DFT results

## GaAl2AsSb2 (Imm2), (100) surface, 8.5 Å film
DFT-PBEsol results
mean nearest-neighbour distance: 2.519 Å
distance between the top and bottom atomic planes of the slab: 7.065 Å
separation of the closest pair of atoms: 2.433 Å

## orthorhombic MoSi4W (Cmmm), (100) slab, 6.8 Å film
DFT-PBE results
mean nearest-neighbour distance: 2.557 Å
distance between the top and bottom atomic planes of the slab: 4.595 Å
separation of the closest pair of atoms: 2.524 Å

## orthorhombic C3Hf2Zr (Immm), (001) slab, 4.9 Å film
DFT-PBEsol results
mean nearest-neighbour distance: 2.262 Å
distance between the top and bottom atomic planes of the slab: 3.193 Å
separation of the closest pair of atoms: 2.236 Å

## orthorhombic TiSi (titanium monosilicide) (Cmmm), (100) slab, 7.3 Å film
DFT-PBE results
mean nearest-neighbour distance: 2.635 Å
distance between the top and bottom atomic planes of the slab: 5.515 Å
separation of the closest pair of atoms: 2.601 Å

## tetragonal cesium superoxide, (001) slab, 17.9 Å film
DFT-PBEsol results
mean nearest-neighbour distance: 1.854 Å
distance between the top and bottom atomic planes of the slab: 15.54 Å
separation of the closest pair of atoms: 1.339 Å

## Si2CGe (R3m), (11-20) surface, 8.8 Å film
DFT-PBEsol results
mean nearest-neighbour distance: 2.004 Å
distance between the top and bottom atomic planes of the slab: 8.198 Å
separation of the closest pair of atoms: 1.803 Å

## orthorhombic N5Ti4Zr (Immm), (001) slab, 15.3 Å film
DFT-PBE results
mean nearest-neighbour distance: 2.083 Å
distance between the top and bottom atomic planes of the slab: 13.73 Å
separation of the closest pair of atoms: 1.989 Å

## rhombohedral C2TiW (R-3m), (11-20) slab, 7.6 Å film
DFT (LDA) results
mean nearest-neighbour distance: 2.064 Å
distance between the top and bottom atomic planes of the slab: 6.128 Å
separation of the closest pair of atoms: 1.994 Å

## orthorhombic Ge2NbSi2W (Amm2), (010) slab, 7.0 Å film
DFT-PBE results
mean nearest-neighbour distance: 2.600 Å
distance between the top and bottom atomic planes of the slab: 5.331 Å
separation of the closest pair of atoms: 2.507 Å

## HfZrO4 (P21/m), (010) surface, 3.6 Å film
DFT-PBE results
mean nearest-neighbour distance: 1.994 Å
distance between the top and bottom atomic planes of the slab: 1.925 Å
separation of the closest pair of atoms: 1.992 Å

## CrFeB8 (P2/m), (110) surface, 7.4 Å film
DFT-PBE results
remark: doubtful
mean nearest-neighbour distance: 1.744 Å
distance between the top and bottom atomic planes of the slab: 5.962 Å
separation of the closest pair of atoms: 1.633 Å

## TiVGe2 (Imm2), (100) surface, 8.0 Å film
DFT-PBEsol results
mean nearest-neighbour distance: 2.525 Å
distance between the top and bottom atomic planes of the slab: 6.375 Å
separation of the closest pair of atoms: 2.483 Å

## orthorhombic NiSi (nickel monosilicide) (Pmmn), (010) slab, 6.5 Å film
DFT-PBEsol results
mean nearest-neighbour distance: 2.301 Å
distance between the top and bottom atomic planes of the slab: 4.850 Å
separation of the closest pair of atoms: 2.267 Å

## monoclinic aluminum niobate, (100) slab, 5.8 Å film
DFT-PBEsol results
mean nearest-neighbour distance: 1.842 Å
distance between the top and bottom atomic planes of the slab: 4.070 Å
separation of the closest pair of atoms: 1.805 Å

## orthorhombic AlGa2N3 (Fmm2), isolated sheet, 1 layer
r²SCAN+rVV10 results
mean nearest-neighbour distance: 1.804 Å
out-of-plane distance between the outermost atoms: 0.000 Å
cell parameter a: 5.463 Å

## trigonal AsIn3P2 (P3m1), (11-20) slab, 8.4 Å film
DFT-PBEsol results
mean nearest-neighbour distance: 2.540 Å
distance between the top and bottom atomic planes of the slab: 7.079 Å
separation of the closest pair of atoms: 2.514 Å